Crystal & Symmetry & System & Method & Remark & Result \\
\hline
LuYLa₂O₆ & P2₁/c & - & DFT (r2SCAN) & - & lattice constant a 5.850 Å; lattice constant b 6.051 Å; lattice constant c 10.27 Å \\
AuAlS2 & P2/c & - & DFT (r2SCAN) & - & lattice constant a 6.961 Å; lattice constant b 3.553 Å; lattice constant c 6.134 Å \\
GaAl4PAs4 & Cm & Se substituting for As (next to 3 Al and 1 Ga), 1 in 20 & DFT (r2SCAN) & - & lattice constant a 6.895 Å; lattice constant b 19.91 Å; lattice constant c 3.994 Å; mean distance from the doped site to its 4 nearest neighbours 2.555 Å; change in volume per atom -0.019 % \\
Ag₂Mo₅ & I4/mmm & - & DFT (r2SCAN) & - & lattice constant a 3.150 Å; lattice constant c 22.89 Å \\
SnCoMn₂ & F4̄3m & Ni dopant on a Mn site (NiMn) (next to 4 Co and 4 Mn), 1 of 16 replaced & DFT-PBEsol & doubtful: the cells may be in different spin or electronic states, so their differences needn't come from the stated change & lattice constant a 5.925 Å; mean distance from the doped site to its 8 nearest neighbours 2.606 Å; change in volume per atom 0.393 % \\
In₃Pd₁₂Co & P4/mmm & - & DFT-PBEsol & - & lattice constant a 3.932 Å; lattice constant c 15.68 Å \\
SnHfS₄ & C2/m & - & r2SCAN+D3(BJ) & - & lattice constant a 12.11 Å; lattice constant b 3.637 Å; lattice constant c 6.378 Å \\
AlCuNi₂ & I4̄m2 & - & DFT (r2SCAN) & - & lattice constant a 3.566 Å; lattice constant c 7.115 Å; density 7.631 g/cm³; mean distance to the nearest neighbour 2.519 Å; shortest distance between two atoms 2.519 Å \\
KNaOsCl6 & P312 & Zn substituting for Na, 1 in 6 & DFT (r2SCAN) & - & lattice constant a 6.673 Å; lattice constant c 6.644 Å; mean distance from the doped site to its 6 nearest neighbours 2.472 Å; change in volume per atom -1.488 % \\
Sn₃PO₄F₃ & P1 & H dopant on an O site (HO) (1-fold site), 1 of 12 replaced & hybrid DFT (HSE06) & - & lattice constant a 12.03 Å; lattice constant c 5.056 Å; mean distance from the doped site to its nearest neighbour 1.403 Å; change in volume per atom 5.596 % \\
PbB₂Se₄ & I422 & - & DFT (r2SCAN) & - & lattice constant a 7.533 Å; lattice constant c 5.512 Å \\
AlGaIn₂Sb₄ & P4̄m2 & - & DFT (r2SCAN) & - & lattice constant a 4.492 Å; lattice constant c 25.43 Å \\
Hg7SeTe6 & Cm & - & DFT (r2SCAN) & - & lattice constant a 7.989 Å; lattice constant b 4.612 Å; lattice constant c 26.45 Å \\
NiMo₂Ti₃ & P4/mmm & - & DFT (r2SCAN) & - & lattice constant a 3.127 Å; lattice constant c 9.172 Å \\
CuSrSeF & P4/nmm & Na dopant on a Sr site (NaSr), Na doping level: 12.5% & DFT (r2SCAN) & - & lattice constant a 4.032 Å; lattice constant c 8.911 Å; mean distance from the doped site to its 4 nearest neighbours 2.332 Å; change in volume per atom -0.126 % \\
ilmenite TiMgO₃ & - & Mo dopant on a Ti site (MoTi), 1 of 8 replaced & DFT (r2SCAN) & - & lattice constant a 5.069 Å; lattice constant c 13.91 Å; mean distance from the doped site to its 6 nearest neighbours 2.030 Å; change in volume per atom 0.818 % \\
TaNbMo2 & P4/mmm & W substituting for Mo, 25% W & DFT (r2SCAN) & - & lattice constant a 3.219 Å; lattice constant c 6.436 Å; mean distance from the doped site to its 8 nearest neighbours 2.790 Å; change in volume per atom 0.218 % \\
NiZrSi & Imm2 & Hf dopant on a Zr site (HfZr) (site 1 of 2), 1 of 8 replaced & DFT (r2SCAN) & - & lattice constant a 3.932 Å; lattice constant b 6.636 Å; lattice constant c 6.867 Å; mean distance from the doped site to its 12 nearest neighbours 2.845 Å; change in volume per atom -0.394 % \\
AuSrO₂ & C2/m & N dopant on an O site (NO) (4-fold site), 1 of 12 replaced & hybrid DFT (HSE06) & - & lattice constant a 7.082 Å; lattice constant b 9.888 Å; lattice constant c 3.641 Å; mean distance from the doped site to its 2 nearest neighbours 1.961 Å; change in volume per atom 0.581 % \\
CrMo₅W₂N₈ & P3m1 & P dopant on a N site (PN) (site 2 of 8), P doping level: 3.12% & DFT (r2SCAN) & - & lattice constant a 2.840 Å; lattice constant c 22.73 Å; mean distance from the doped site to its 6 nearest neighbours 2.267 Å; change in volume per atom 1.466 % \\
Al₃GaN₂P₂ & P3m1 & In dopant on a Ga site (InGa), 1 of 4 replaced & DFT (r2SCAN) & - & lattice constant a 3.526 Å; lattice constant c 11.60 Å; mean distance from the doped site to its 4 nearest neighbours 2.211 Å; change in volume per atom 1.808 % \\
Sn₄CuAu₃ & P3̄m1 & - & DFT (r2SCAN) & - & lattice constant a 4.308 Å; lattice constant c 21.73 Å \\
MoNbSe₂Te₂ & P6̄m2 & Sb dopant on a Nb site (SbNb), 1 of 4 replaced & r2SCAN+rVV10 & - & lattice constant a 3.568 Å; lattice constant c 13.45 Å; mean distance from the doped site to its 6 nearest neighbours 2.778 Å; change in volume per atom 3.544 % \\
La₆GeBi₂Te₃ & C2/m & - & DFT (r2SCAN) & - & lattice constant a 20.11 Å; lattice constant b 4.600 Å; lattice constant c 9.268 Å \\
Mg2PN3 & Cmc21 & As substituting for N (next to 2 P), 1 in 18 & hybrid DFT (HSE06) & - & lattice constant a 9.672 Å; lattice constant b 5.702 Å; lattice constant c 4.970 Å; mean distance from the doped site to its 2 nearest neighbours 2.159 Å; change in volume per atom 6.268 % \\
Fe₂YGeP & I4mm & - & DFT (r2SCAN) & - & lattice constant a 3.899 Å; lattice constant c 9.661 Å \\
Ti2PtPdGa2 & P-6m2 & - & DFT (r2SCAN) & - & lattice constant a 4.383 Å; lattice constant c 5.468 Å \\
Ag₃AsS₄ & I4̄2m & - & DFT (r2SCAN) & - & lattice constant a 5.726 Å; lattice constant c 11.10 Å \\
Sc2TeSe & P63/mmc & - & DFT (r2SCAN) & - & lattice constant a 3.960 Å; lattice constant c 13.30 Å; density 5.451 g/cm³; mean distance to the nearest neighbour 2.765 Å; shortest distance between two atoms 2.696 Å \\
ordered Hf₀.₇₅Zr₀.₂₅Co & R3̄m & - & DFT (r2SCAN) & - & lattice constant a 4.495 Å; lattice constant c 22.03 Å \\
YB₂C₂ & I4/mcm & Ta dopant on an Y site (TaY), 1 of 8 replaced & DFT-PBEsol & - & lattice constant a 5.315 Å; lattice constant c 6.891 Å; mean distance from the doped site to its 16 nearest neighbours 2.619 Å; change in volume per atom -2.518 % \\
InSbS & C2/m & Te dopant on a S site (TeS), 1 of 12 replaced & r2SCAN+D3(BJ) & - & lattice constant a 12.39 Å; lattice constant b 4.005 Å; lattice constant c 7.888 Å; mean distance from the doped site to its 3 nearest neighbours 2.857 Å; change in volume per atom 1.804 % \\